DFT results

1. Hf(NMe2)4 adsorbed on β-Si3N4(0001) with 6.0 F and 6.0 NH per nm², coverage 0.67 per nm², intact: RPBE-D3//r2SCAN+rVV10 (remark: not checked against measurements) adsorption energy (negative if bound) -0.62 eV
2. CH3N(CH3)CH2CH2NCH3(ads) on CoSi2(111) with Si termination: optB88-vdW//rev-vdW-DF2 (remark: the same calculation in rev-vdW-DF2 missed its lab check) formation energy relative to CH4(g), NH3(g) and H2(g) 3.33 eV
3. Al3Sc (Pm-3m, cubic), vacancy-mediated migration of Ir, on Al's site, paired with a vacancy of Al, rich limits set by the pure elements or spontaneous vacancies, ignoring other compounds: RPBE on r2SCAN geometries (remark: the same calculation in r2SCAN missed its lab check; diffusion in real samples may be far faster) Ea for diffusion, equilibrium cv, Al-rich 3.11 eV, Ea for diffusion, equilibrium cv, Sc-rich 2.53 eV
4. H2(ads) + F(ads) → HF(ads) + H(ads) on Al-terminated Al3Ti(110): rev-vdW-DF2 (remark: this method missed its lab check; the saddle has no imaginary mode on a rigid slab; DFT didn't follow the whole path) E_act vs. separately adsorbed reactants 1.26 eV